Calculated properties

BaBi5SbSr (space group P4/mmm, No. 123)
functional: r2SCAN meta-GGA
remark: doubtful: it includes the strain energy of another functional's geometry
ΔE_mix vs. P4/mmm BaSrBi6 and P4/mmm BaSrSb6: -5.740 meV/atom